{"compound": "NF3 adsorbed on aminated monoclinic HfO2(001), with 3.8 bridging NH2 and 3.8 bridging OH per nm²", "system": "coverage 0.95 per nm², intact", "method": "r²SCAN+rVV10", "remark": "the surface is metastable, as it has a lower form; at best metastable, as a reacted form is lower in r2SCAN+rVV10", "E_def,surf [eV]": 0.01, "adsorbate strain energy (distortion/interaction analysis) [eV]": 0.00, "interaction energy (E_int) of the distorted fragments, adsorbate and surface [eV]": -0.40, "non-local van der Waals contribution to the adsorption energy [eV]": -0.23, "change in vibrational zero-point energy (ZPE) due to adsorption [eV]": 0.03, "maximum harmonic frequency of the adsorbate [1/cm]": 1043}